Computed values

crystal & space group & theory & E_f [eV/atom] & expt. \\
\hline
Cu₂O & Fd3̄m, #227 & r²SCAN+U & -0.36 & Cu2O (cuprite, Pn-3m): formation enthalpy = -168.6 kJ/mol (298 K) \\